First-principles data

[WC] MgLuCu3Ag (space group R3m) (remark: doubtful: it includes the strain energy of another functional's geometry): enthalpy of formation = -0.21 eV atom⁻¹
[HSE06 hybrid DFT] WRh5Al4 (space group P4/mmm) (remark: doubtful: it includes the strain energy of another functional's geometry): enthalpy of formation = -1.10 eV atom⁻¹
[HSE06 hybrid DFT] MoVSe2Te2 (space group P3m1) (remark: doubtful: it includes the strain energy of another functional's geometry): enthalpy of formation = -0.58 eV atom⁻¹
[HSE06 hybrid DFT] GaBAsSb (space group Pmm2) (remark: doubtful: it includes the strain energy of another functional's geometry): enthalpy of formation = 0.10 eV atom⁻¹